First-principles data

We ran GGA-PBEsol on a freestanding sheet of Al3BN4 (remark: doubtful: the cell and its end members may not have kept one structure) and found that its mixing energy relative to isostructural BN and AlN sheets is 194.8 meV per atom.